Within r2SCAN, LaIr (space group I4_1md, tetragonal) is found to have a ρ of 10.86 g/cm3, an energy above the convex hull of competing phases of 357 meV/atom, a cohesive energy Ec of 5.97 eV per atom and a total density of states (TDOS) at EF of 0.06 per eV per atom.

Within r2SCAN, RhNbO4 (space group Pca2_1, orthorhombic) is found to have a ρ of 6.50 g/cm3, an energy above the convex hull of competing phases of 26 meV/atom and a cohesive energy Ec of 5.91 eV per atom.

Ni3Rh2O6 (space group C2/m) was studied in r2SCAN+U, where its ρ equals 7.02 g/cm3.

Y2Th3N6 (space group C2/m, monoclinic) was studied in r2SCAN, where its ρ equals 8.10 g/cm3 and its cohesive energy Ec equals 6.66 eV per atom.

Within r2SCAN, Mg4Ag3Tl (space group P4/mmm, tetragonal) is found to have a ρ of 6.66 g/cm3, an energy above the convex hull of competing phases of 12 meV/atom, a cohesive energy Ec of 2.35 eV per atom and a total density of states (TDOS) at EF of 0.29 per eV per atom.

Within r2SCAN+rVV10, Ba2AgAsS (space group P6_3/mmc, hexagonal) is found to have a ρ of 5.51 g/cm3, an energy above the convex hull of competing phases of 5 meV/atom and a cohesive energy Ec of 4.29 eV per atom.

Y4SiTe4 (space group I4/m) was studied in r2SCAN, where its ρ equals 5.18 g/cm3, its energy above the convex hull of competing phases equals 156 meV/atom, its cohesive energy Ec equals 4.73 eV per atom and its total density of states (TDOS) at EF equals 0.31 per eV per atom.

Within r2SCAN, Cu3SbTe4 (space group I-42m, tetragonal) is found to have a ρ of 6.13 g/cm3, an energy above the convex hull of competing phases of 11 meV/atom, a cohesive energy Ec of 3.00 eV per atom and a total density of states (TDOS) at EF of 0.26 per eV per atom.

Within r2SCAN, ScCoSi (space group P4/nmm, tetragonal) is found to have a ρ of 4.85 g/cm3, a cohesive energy Ec of 5.22 eV per atom and a total density of states (TDOS) at EF of 0.516 per eV per atom.

Within r2SCAN+rVV10, Cs2KLi2SiSe2 (space group P-42m, tetragonal) is found to have a ρ of 3.56 g/cm3, an energy above the convex hull of competing phases of 43 meV/atom and a cohesive energy Ec of 3.06 eV per atom.

Within r2SCAN+rVV10, ordered InAs1.5P1.5 (space group R3m, rhombohedral) is found to have a ρ of 5.27 g/cm3, an energy above the convex hull of competing phases of 71 meV/atom, a cohesive energy Ec of 3.25 eV per atom and a total density of states (TDOS) at EF of 0.15 per eV per atom.

CsAg2VSe2S2 (space group P2, monoclinic) was studied in r2SCAN, where its ρ equals 4.05 g/cm3, its energy above the convex hull of competing phases equals 11 meV/atom and its cohesive energy Ec equals 3.54 eV per atom.

Within r2SCAN+rVV10, Mn2Ga3Se6 (space group C2/m) is found to have a ρ of 4.91 g/cm3, an energy above the convex hull of competing phases of 85 meV/atom and a cohesive energy Ec of 3.63 eV per atom.

Within r2SCAN, CsZr9O6N6 (space group P-62m, hexagonal) is found to have a ρ of 5.52 g/cm3, an energy above the convex hull of competing phases of 63 meV/atom, a cohesive energy Ec of 6.97 eV per atom and a total density of states (TDOS) at EF of 0.17 per eV per atom.

ReIrAl3 (space group Cmcm) was studied in r2SCAN, where its ρ equals 11.01 g/cm3, its energy above the convex hull of competing phases equals 70 meV/atom, its cohesive energy Ec equals 5.66 eV per atom and its total density of states (TDOS) at EF equals 0.28 per eV per atom.

GaNbWO6 (space group Cc, monoclinic) was studied in r2SCAN+U, where its ρ equals 5.14 g/cm3 and its energy above the convex hull of competing phases equals 166 meV/atom.

Within r2SCAN, LiHoS2 (space group R-3m, rhombohedral) is found to have a ρ of 4.87 g/cm3 and an energy above the convex hull of competing phases of -59 meV/atom.

Within r2SCAN, LaNi3In2 (space group P6/mmm) is found to have a ρ of 8.37 g/cm3, a cohesive energy Ec of 4.08 eV per atom and a total density of states (TDOS) at EF of 0.572 per eV per atom.

Within r2SCAN+rVV10, NaSbN2 (space group I-42d) is found to have a ρ of 4.72 g/cm3, an energy above the convex hull of competing phases of 263 meV/atom and a cohesive energy Ec of 3.36 eV per atom.

Within r2SCAN, TlBiMoO5 (space group P-1, triclinic) is found to have a ρ of 6.59 g/cm3, an energy above the convex hull of competing phases of 38 meV/atom and a cohesive energy Ec of 4.70 eV per atom.

Within HSE06+D3, Re8Te8Se8AtCl31 (space group P1) is found to have a ρ of 4.92 g/cm3 and an energy above the convex hull of competing phases of 3 meV/atom.

AcI3 (space group P2_1/m, monoclinic) was studied in r2SCAN+rVV10, where its ρ equals 5.08 g/cm3, its energy above the convex hull of competing phases equals 40 meV/atom and its cohesive energy Ec equals 3.85 eV per atom.

Cu2Mg5NiO8 (space group P4/mmm, tetragonal) was studied in r2SCAN+U, where its ρ equals 4.88 g/cm3, its energy above the convex hull of competing phases equals 49 meV/atom and its total density of states (TDOS) at EF equals 0.11 per eV per atom.

Ti3WAl2Si6 (space group Cm, monoclinic) was studied in r2SCAN, where its ρ equals 5.32 g/cm3, its energy above the convex hull of competing phases equals 60 meV/atom, its cohesive energy Ec equals 5.20 eV per atom and its total density of states (TDOS) at EF equals 0.25 per eV per atom.